Relaxed structures from a DFT study of the aqueous cleavage of the Si-Si bond of SiF3-SiH2F (a cluster model of silicon) by HF2⁻; 3 further explicit waters

They can include metastable forms and fragments. Learned potentials proposed many of the starting structures.

The products' complex (6 F, 9 H, 3 O and 2 Si atoms, charge -1, singlet), relaxed in B3LYP-D4 in a continuum of water:
20
pbc="F F F"
F -0.239 -2.429 1.371
Si -0.86 -0.873 1.53
F 0.549 -0.227 0.836
F -0.279 -0.716 3.093
Si 2.481 -0.653 -0.735
F 3.76 -0.876 -1.757
F -2.351 -1.488 2.013
F -1.513 0.711 1.568
O -1.027 0.892 -1.928
O -0.519 2.721 0.022
O -1.505 -1.027 -0.258
H 2.964 -1.191 0.549
H 1.398 -1.433 -1.358
H 0.428 2.855 0.177
H 2.277 0.806 -0.754
H -0.256 0.718 -2.491
H -1.296 -0.282 -0.923
H -0.792 2.052 0.687
H -2.459 -1.2 -0.31
H -0.761 1.638 -1.331

An intermediate (6 F, 9 H, 3 O and 2 Si atoms, charge -1, singlet), relaxed in B3LYP-D4 in a continuum of water:
20
pbc="F F F"
F 1.347 -1.613 -0.265
Si 2.233 -0.142 -0.335
F 1.534 0.214 -1.783
F 3.624 -0.986 -0.516
Si 1.415 0.641 1.708
F 0.324 -0.377 2.418
F 3.099 1.337 -0.378
F -2.345 1.695 0.073
O -2.259 -0.448 1.177
O -1.352 -1.827 -0.928
O -1.283 0.615 -2.291
H 0.694 1.928 1.556
H 2.494 0.809 2.712
H -1.396 -1.045 -1.528
H -1.519 -0.455 1.812
H -2.311 0.8 0.578
H -0.402 -1.887 -0.707
H -1.957 -1.052 0.436
H -0.315 0.669 -2.21
H -1.626 1.125 -1.529

An intermediate (6 F, 9 H, 3 O and 2 Si atoms, charge -1, singlet), relaxed in B3LYP-D4 in a continuum of water:
20
pbc="F F F"
F 1.033 -1.116 0.743
Si -0.5 -2.011 0.59
F -0.142 -2.775 2.06
F -1.989 -2.862 0.484
Si -1.018 -0.92 -1.474
F 0.338 -0.37 -2.31
F -1.3 -0.737 1.496
F 0.335 -3.245 -0.262
O 1.575 2.013 -1.663
O 1.401 1.394 0.813
O -0.963 1.892 1.597
H -1.671 -1.783 -2.508
H -1.863 0.316 -1.426
H -1.207 0.934 1.619
H 0.477 1.715 1.148
H 1.211 1.201 -2.07
H 1.505 1.689 -0.168
H 2.49 2.076 -1.981
H 1.317 0.387 0.797
H -1.031 2.201 2.514

The reactants' complex (6 F, 9 H, 3 O and 2 Si atoms, charge -1, singlet), relaxed in B3LYP-D4 in a continuum of water:
20
pbc="F F F"
F -1.468 0.853 -0.546
Si -0.362 1.271 -1.626
F 0.191 2.695 -1.144
F -1.208 1.6 -2.95
Si 1.323 -0.294 -1.994
F 1.296 -0.538 -3.619
F -0.054 -1.661 1.488
F 0.419 2.047 2.008
O -1.462 0.011 3.008
O 1.22 0.216 0.56
O -1.858 -2.314 -0.312
H 1.047 -1.615 -1.412
H 2.659 0.264 -1.722
H 0.763 1.329 1.408
H -0.968 -0.657 2.471
H -0.982 0.837 2.833
H -2.258 -1.47 -0.565
H 2.156 0.102 0.791
H 0.72 -0.609 0.957
H -1.174 -2.067 0.364

An intermediate (6 F, 9 H, 3 O and 2 Si atoms, charge -1, singlet), relaxed in B3LYP-D4 in a continuum of water:
20
pbc="F F F"
F -1.963 2.331 -0.313
Si -1.232 0.985 0.468
F -1.962 1.397 1.882
F -0.558 -0.413 1.269
Si -2.344 -0.288 -1.15
F -2.017 -1.904 -1.082
F 2.697 -2.001 -0.382
F 0.914 3.68 -0.973
O 0.284 1.643 0.228
O 0.485 -2.673 0.321
O 2.6 0.475 0.856
H -3.822 -0.19 -1.031
H -1.96 0.118 -2.526
H 2.704 -0.397 0.421
H 0.096 -1.86 0.722
H 2.696 0.292 1.804
H -0.107 -2.88 -0.422
H 1.76 -2.311 -0.12
H 0.632 2.857 -0.486
H 1.098 1.139 0.513

An intermediate (6 F, 9 H, 3 O and 2 Si atoms, charge -1, singlet), relaxed in B3LYP-D4 in a continuum of water:
20
pbc="F F F"
F 0.232 -0.432 -2.476
Si 1.12 -0.989 -1.144
F 1.967 -1.484 0.261
F 0.816 -2.55 -1.542
Si 3.107 0.074 -1.767
F 3.017 0.829 -3.224
F -3.417 1.569 1.32
F -2.259 0.837 3.146
O -0.06 -0.353 2.395
O -0.072 -0.301 -0.113
O -2.092 0.989 -0.856
H 4.237 -0.883 -1.889
H 3.488 1.132 -0.797
H -2.672 0.464 -1.43
H -0.079 -1.261 2.736
H -0.899 0.077 2.715
H -0.043 -0.352 0.934
H -0.916 0.218 -0.458
H -2.632 1.209 -0.049
H -2.846 1.207 2.238

An intermediate (6 F, 9 H, 3 O and 2 Si atoms, charge -1, singlet), relaxed in B3LYP-D4 in a continuum of water:
20
pbc="F F F"
F 1.398 0.319 2.159
Si 2.327 -0.585 1.18
F 2.122 -1.917 2.162
F 1.682 -1.378 -0.083
Si -2.056 -1.275 0.737
F -1.595 -1.791 -0.864
F 2.534 0.784 0.169
F 3.935 -0.618 1.413
O -1.279 1.903 0.791
O 0.428 1.798 -1.044
O -0.353 -0.102 -2.546
H -3.413 -1.977 0.774
H -1.305 -2.354 1.513
H -0.296 1.881 -0.278
H -0.833 -0.741 -1.97
H -1.602 0.934 0.857
H 1.263 1.474 -0.617
H -2.063 2.416 0.535
H -0.999 0.186 -3.211
H 0.106 1.045 -1.678
